Calculations on the (010) monoclinic Cu2HfS3 surface (P2_1/m) (7.3 Å thick) with HSE06 yield a calculated band gap of 2.30 eV.

With HSEsol, we obtain for cadmium incorporated on the palladium sublattice (Cd_Pd) in cubic Ti3Pd (Pm-3n) (sublattice concentration 1/8) a density of states within about 0.4 eV of the Fermi energy of 0.800 states/eV per atom.